Calculated properties

When HfPdAg in I4mm (+0.5% uniaxial strain along [110]) is calculated with HSE06, the density of states N(E) averaged over approximately EF ± 0.2 eV is 0.257 states/eV per atom and the ⟨vF⟩ is 7.290 10⁵ m/s.